Calculated properties

## Ti₂CN (P1̄), phosphorus substitutional on carbon (P_C) (site 1 of 2), on 1 of 6 sublattice sites
GGA-PBEsol results
energy of substitution: 1.71 eV

## TlCoBiCl₆ (P312)
PET-OMat-S (machine-learned potential) results
lowest q = 0 optical phonon frequency ν_opt (minus sign if imaginary): 28.12 cm^-1

## TiNb₃Co₈ (P3m1), neutral niobium vacancy defect (Vac_Nb) (next to 12 Co and 4 Nb), vs. pure elements, 36 atoms/cell
r²SCAN results
remark: doubtful
E_form: 2.30 eV

## Cd₄ZnTe₅ (I4̄), (100) slab, slab thickness = 15.2 Å
r²SCAN results
VBM depth below vacuum: 5.37 eV

## Zr₆Fe₇ (R3̄m), (101̄1) slab, slab thickness = 8.5 Å
GGA-PBEsol results
γ_surf: 2.43 J m-2

## Ba₄Rh₂Ag (I4̄2d), indium substitutional on silver (In_Ag), on 1 of 4 sublattice sites
AM05 results
density of states within about 0.4 eV of the Fermi energy: 0.513 states/eV per atom

## Mg₄CdZnSe₆ (P2/m), neutral selenium vacancy defect (Vac_Se) (site 2 of 4), vs. pure elements, 48 atoms/cell
N12 results
remark: doubtful: it includes the strain energy of another functional's geometry
E_form: 1.98 eV

## Hf₂Zr₂NbN₅ (Imm2), (010) slab, slab thickness = 4.5 Å
GGA-PBEsol results
density of states within about 0.2 eV of the Fermi energy: 0.504 states/eV per atom

## La₄N₂SSe₂ (C2/m), (010) slab, slab thickness = 4.0 Å
GGA-PBEsol results
VBM depth below vacuum: 3.49 eV

## Na₂Nb₂Se₃S (P3m1), neutral selenium vacancy defect (Vac_Se) (site 3 of 3), supercell size: 32 atoms
evGW@r²SCAN results
calculated maximum gap around the Fermi energy: 0.868 eV
calculated E_gap (HOMO-LUMO): 0.868 eV

## TiPd, (010) film, about 11 Å thick (on the ordered crystal's own axes)
HSE results
vacuum work function: 4.04 eV

## Sc2AgGa2 (C2/m)
GGA-PBEsol results
formation energy from the elements: -0.53 eV per atom

## Zr₄WZn₃ (P4/mmm), (110) slab, slab thickness = 9.5 Å
MACE-MPA-0 (machine-learned potential) results
γ_surf: 1.74 J m-2

## Sn3Ge2Si3 (P3m1), neutral Si-on-Ge antisite (next to 4 Si), 32-atom cell, from the pure elements
LDA results
remark: doubtful: it includes the strain energy of another functional's geometry
E_form: 0.09 eV

## Pb3Sn3S4TeSe (Cm)
GGA-PBEsol results
formation energy from the elements: -0.47 eV per atom

## RhMnNi₂Se₈ (C2/m)
SOGGA11 results
remark: not the ground state
magnetic moment: 0.22 μB/atom

## NiNbP₂ (P6₃/mmc), (101̄0) slab, slab thickness = 11.6 Å
r²SCAN results
density of states within about 0.2 eV of the Fermi energy: 0.503 states/eV per atom

## Y3Sb2Se (P-3m1), I substituting for Se, 1 in 4
HSE12s results
density of states within about 0.4 eV of the Fermi energy: 0.314 states/eV per atom

## Y₅CuTe₄ (I4/m)
PET-OMat-S (machine-learned potential) results
remark: without LO-TO splitting
highest-frequency Γ mode without LO–TO splitting: 174 cm^-1

## titanium disulfide (TiS₂), 2D slab
LDA results
electron affinity: 5.95 eV

## Ga6NP5 (P3m1), neutral P vacancy (site 3 of 5), 48-atom cell, from the pure elements
GGA-PBEsol results
E_form: 2.86 eV

## titanium orthosilicate (TiSiO₄) (P4̄2₁m), (100) slab, slab thickness = 6.6 Å
GW (G0W0 from r²SCAN) results
calculated Eg: 5.11 eV

## Cd4Zn4SeO7 (Cm), close pair
HSE results
calculated maximum gap around the Fermi energy: 0.319 eV
calculated E_gap (HOMO-LUMO): 0.319 eV

## ZnTa₂N₄ (Fd3̄m), neutral tantalum vacancy defect (Vac_Ta), supercell size: 28 atoms
mBEEF results
remark: doubtful: the moment doesn't fit the electron count, so bands are partly filled on this k-mesh
total spin moment per cell: 3.468 μB
highest spin magnetic moment among all atomic sites: 0.487 μB

## Co3Rh2NiAl6 (Immm)
LDA results
calculated Eg: 0.00 eV

## H2MgHgO2F2 (Pm)
HSE results
electron effective mass: 0.47 m_0

## CoSi4 (I4/mmm), Pd substituting for Co, 1 in 5
GGA-PBEsol results
energy of substitution: 1.49 eV

## Ir₅CuAl₄ (P4/mmm)
LDA results
density of states within about 0.2 eV of the Fermi energy: 0.275 states/eV per atom

## Ag₆InSb (Pmm2), neutral silver on the indium site (Ag_In), supercell size: 32 atoms
BLYP results
density of states within about 0.4 eV of the Fermi energy: 0.279 states/eV per atom

## K₃SeO₄F (I4/mcm), hydrogen substitutional on fluorine (H_F), on 1 of 4 sublattice sites
DD-RSH-CAM results
calculated maximum gap around the Fermi energy: 6.408 eV
calculated E_gap (HOMO-LUMO): 6.408 eV

## AuAg₁₂Sn₃ (Amm2)
HSE results
density of states within about 0.4 eV of the Fermi energy: 0.249 states/eV per atom

## TiMnIrZn (F4̄3m)
MACE-MPA-0 (machine-learned potential) results
bulk modulus B: 172 GPa